First-principles data

MnAl2O4 spinel in Fd-3m, element: Al | harmonic phonons (r²SCAN+U, with PBEsol+U's Born charges) | root-mean-square displacement of Al along one axis at 0 K by r2SCAN+U: 0.0426 Å | root-mean-square displacement of Al along one axis at 298 K by r2SCAN+U: 0.06 Å